| crystal | symmetry | system | theory | remark | result |
|---|---|---|---|---|---|
| 2H-MoS2 | P63/mmc | C on S's site next to P on S's site, 2H polytype, at the measured lattice, charge -1, C3v symmetry, local vibrational mode: the highest of 2, 2-fold degenerate | HSE06 hybrid DFT | - | harmonic frequency 718 cm⁻¹ |
| aqueous oxidation of the Si-Si bond of SiH(OSiH3)2-SiH3 (a cluster model of silicon's native oxide) by peracetic acid with HF | - | 3 extra waters included explicitly, relative to the preassociated etchant at 1 M, multistep oxidation path | ωB97M-V/SMD//B3LYP-D4 | this method missed its lab check | overall free-energy barrier ΔG‡ (25 °C, largest climb from the reactants or any earlier minimum) 94.6 kJ mol⁻¹; log₁₀(k_TST/s⁻¹) per bond (25 °C, [preassociated etchant] = 1 M) -3.8 |
| ferroelectric Pca2_1 Hf0.5Zr0.5O2(001) film sandwiched between Mo(110) electrodes under short-circuit conditions | - | 8 cation planes thick, ordered alloy, bcc Mo strained to fit the film, single domain, polarization counted from cubic fluorite, with Ge in place of all the outermost cations at its top interface, polarized toward the top interface | PBEsol on r2SCAN+rVV10 geometries | not checked against measurements; an interface reacted | electron barrier shift ΔΦe at the upper interface (nonstoichiometric minus stoichiometric) -0.37 eV |
| amorphous InGaZnO_x (In/Ga/Zn molar ratio 5/1/3) | - | In atom (bonded to 4 O; to 5 O without the defect; 2.02 Å from the defect) at an O vacancy (charge 0; the missing O was bonded to 2 In and 2 Zn; nearest metals Zn at 1.6 Å, Zn at 1.7 Å, In at 2.0 Å, In at 2.3 Å and Ga at 3.3 Å) | HSE06 on r2SCAN geometries | such values missed their lab check, which had only other elements; a learned potential made the glass; the structure isn't a minimum in HSE06 | ¹¹⁵In NMR quadrupolar coupling parameter C_Q 209 MHz |
| lone Fe adatom on W-terminated WC(0001) with nothing else adsorbed | - | - | rev-vdW-DF2 | the same calculation in r2SCAN+rVV10 missed its lab check on metal adatoms | energy change on adsorbing an isolated atom on the surface (negative if bound) -4.349 eV |
| α-cristobalite SiO2(101) with a single-silanol density of 4.9 nm⁻² | - | band of the Hf-O stretch of O bonded to Hf and Si (mixed with the Si-O stretch of O bonded to Hf and Si; one mode per cell) at the reacting site after the step Hf-O-H* + SiMe3(NMe2) → Hf-O-SiMe3* + HNMe2 (earlier: HfCl4 binds at O-H and loses Cl as HCl, then H2O replaces the grafted group's Cl with OH, releasing HCl (three times)), 1.6 nm² surface cell | rev-vdW-DF2 | another conformer than in r2SCAN+rVV10; the product may have lower forms | average length of the stretching bonds 1.926 Å |
| GaF3(01-12) at its sixfold site | - | reaction Ga(NMe2)* + F* + Ga(NMe2)3(g) → Ga(NMe2)2* + GaF(NMe2)2(g) at a top Ga atom (originally bonded to 6 F), 2.01 nm² cell | HSE06-D3(BJ)//r2SCAN+rVV10 | not checked against measurements; a state may be metastable | ΔE_rxn for the ligand-uptake step -0.28 eV |
| 4H-SiC | P63mc | Sc on Si's site, 4H polytype, charge 0, spin 1/2, on the quasi-cubic site of Si, about Cs symmetry, nucleus: C with 4 Si at 1.87 to 1.89 Å, 2.95 Å from the atom with the most spin, mean of 2 alike | HSE06 hybrid DFT | - | smallest-magnitude principal value of the ¹³C hyperfine tensor 0.74 MHz; middle principal component of the carbon-13 HFC tensor (ordered by magnitude) 0.98 MHz; principal ¹³C hyperfine coupling constant of largest magnitude 7.30 MHz; core spin-polarisation contribution to the ¹³C Fermi contact term -1.97 MHz |